Computed values

HSE06 gives a vacancy of Si next to interstitial O in beta-Si3N4 (space group P63/m) (charge +3, spin 1/2, about C1 symmetry, nucleus: Si with 4 N at 1.71 to 1.89 Å, 2.91 Å from the atom with the most spin) (remark: the isotropic part lacks core polarization) a smallest-magnitude principal value of the ²⁹Si hyperfine tensor of -6.86 MHz, a middle principal silicon-29 HFC value by magnitude of -7.61 MHz and a largest-magnitude principal value of the ²⁹Si hyperfine tensor of -13.8 MHz.
HSE06 predicts that the Sn(Si)–Nᵢ pair in diamond cubic elemental silicon (space group #227) (charge 0, spin 1/2, about Cs symmetry, nucleus: Si with 1 N at 1.73 Å and 3 Si at 2.29 to 2.65 Å, with the most spin) (remark: sensitive to the k-mesh; the isotropic part lacks core polarization) has a smallest-magnitude principal value of the ²⁹Si hyperfine tensor of -145 MHz, a middle principal silicon-29 HFC value by magnitude of -145 MHz and a largest-magnitude principal value of the ²⁹Si hyperfine tensor of -274 MHz.
HSE06 gives the Zr(Si)–Oᵢ pair in quartz (silicon dioxide) (space group #154) (charge +2, spin 1, about C1 symmetry, nucleus: Si with 4 O at 1.56 to 1.91 Å, 2.76 Å from the atom with the most spin) (remark: the isotropic part lacks core polarization) a smallest-magnitude principal value of the ²⁹Si hyperfine tensor of -7.71 MHz, a middle principal silicon-29 HFC value by magnitude of -7.87 MHz and a largest-magnitude principal value of the ²⁹Si hyperfine tensor of -16.1 MHz.
HSE06 predicts that the B(C)–V(C) pair in 4H-carborundum (space group #186) (4H polytype, charge 0, spin 1/2, on the quasi-cubic site of C and the quasi-cubic site of C, about C1 symmetry, nucleus: Si with 3 C at 1.87 to 1.92 Å, 3.21 Å from the atom with the most spin) (remark: the isotropic part lacks core polarization) has a smallest-magnitude principal value of the ²⁹Si hyperfine tensor of -156 MHz, a middle principal silicon-29 HFC value by magnitude of -158 MHz and a largest-magnitude principal value of the ²⁹Si hyperfine tensor of -217 MHz.